First-principles data

crystal & space group & case & functional & remark & result & expt. \\
\hline
WB (tungsten monoboride) & No. 15 & neutral B_i, supercell of 32 atoms & DFT (LDA) & - & density of states within about 0.4 eV of the Fermi energy 0.309 states/eV per atom & - \\
Mo4S7Se & No. 156 & neutral Se_Mo (site 2 of 4), supercell of 48 atoms & GFN1-xTB (tight binding) & - & calculated maximum bandgap in the neighbourhood of the Fermi energy 0.821 eV; calculated ε(lowest unoccupied) − ε(highest occupied) 0.000 eV & - \\
GaAl4As5 & Imm2 & (100) surface, 6.0 Å film & DFT (LDA) & - & electron affinity 5.3 eV & - \\
(11-20)-oriented Hg2SSe surface & No. 156 & 4.3 Å thick film & DFT-PBE & - & surface energy γ 0.1 J m⁻² & - \\
alpha-quartz SiO2 & P3221 & - & DFT (LDA) & doubtful: it includes the strain energy of another functional's geometry & E_form -3.0 eV/atom & formation enthalpy = -911 kJ/mol (α quartz, 298.15 K) \\
Ga2CO & No. 160 & N_O, 1 in every 7 substituted & SevenNet-l3i5 (machine-learned potential) & - & ΔE_sub 2.1 eV & - \\
Ni-Cu-Sn compound Ni2CuSn & No. 40 & - & DFT-PBE & - & density of states within about 0.2 eV of the Fermi energy 0.587 states/eV per atom & - \\
(11-20)-oriented In2CTe surface & No. 160 & 7.9 Å thick film & DFT-PBEsol & - & calculated E_g (direct) 0.755 eV & - \\